Mn at the Rh Σ3 (111)[1-10] symmetric tilt GB (fcc), most stable solute configuration, Γ = 1/0.75 atoms/nm² / r²SCAN / shortest Mn-Rh distance from the solute 2.68 Å / Bader charge of the Mn solute 0.90 e / Hirshfeld magnetic moment of the Mn solute 3.63 μB / Voronoi volume of the Mn solute 13.6 Å³
Mn→Al substitution (Mn in place of Al) at the Σ3 (111)[1-10] symmetric tilt GB in CsCl-structure RhAl, most stable solute configuration, Γ = 1/0.61 atoms/nm² / r²SCAN / shortest Mn-Rh distance from the solute 2.60 Å / shortest Mn-Al distance from the solute 2.82 Å / Hirshfeld magnetic moment of the Mn solute 3.91 μB / Voronoi volume of the Mn solute 13.7 Å³